formula  space group  functional  longest distance from O to its first shell of neighbours [Å]
SnSiO4  Cmmm  PBE  2.297